formula & space group & system & theory & remark & γ_surf [J/m^2] \\
\hline
(0001) Mg6Rh2Pd surface & P-3m1 & thickness t = 16.9 Å & PET-OMAD-S (machine-learned potential) & - & 1.09 \\
(100) SrBe2N2 surface & I4/mcm & thickness t = 11.2 Å & LDA & doubtful: it includes the strain energy of another functional's geometry & 2.39 \\
(010) SnSi8C surface & Cm & thickness t = 3.7 Å & PBEsol & - & 1.01 \\
(10-10) ZrNb2CN2 surface & P-3m1 & thickness t = 8.2 Å & PET-OMat-S (machine-learned potential) & - & 2.15 \\
(100) PdCuIn4 surface & I422 & thickness t = 6.6 Å & r2SCAN+SOC & doubtful: it includes the strain energy of another functional's geometry & 0.74 \\
(11-20) Hf4AuZnC2 surface & P-6m2 & thickness t = 4.9 Å & HSE06 & doubtful: it includes the strain energy of another functional's geometry & 2.22 \\
(110) FePt4Pd surface & P4/mmm & thickness t = 7.7 Å & PBEsol & - & 2.27 \\
Hf2TiN3 & P21/m & (100) surface, 10.8 Å film & PET-OMAD-S (machine-learned potential) & - & 2.79 \\
(101) Pt4Sn surface & I4/m & thickness t = 10.2 Å & PBEsol & - & 1.72 \\
IrCo2Al & P4/mmm & (110) surface, 5.5 Å film & LDA & doubtful: it includes the strain energy of another functional's geometry & 3.39 \\
(010) Rb2Na3Br5 surface & C2/m & thickness t = 6.7 Å & LDA & doubtful: it includes the strain energy of another functional's geometry & 0.36 \\
(010) Sc2BiSbO8 surface & Cmmm & thickness t = 10.4 Å & MS1 & doubtful: it includes the strain energy of another functional's geometry & 0.69 \\
(100) CaIrB surface & C2/m & thickness t = 10.4 Å & PET-OMAD-S (machine-learned potential) & doubtful & 1.82 \\
(11-20) NiCu2Al surface & R3m & thickness t = 6.5 Å & PET-OMat-S (machine-learned potential) & - & 1.54 \\
(11-20) Ta4C2N surface & R-3m & thickness t = 4.7 Å & r²SCAN & - & 3.17 \\
(010) BaAg5Zn2 surface & Immm & thickness t = 3.8 Å & r²SCAN & - & 0.87 \\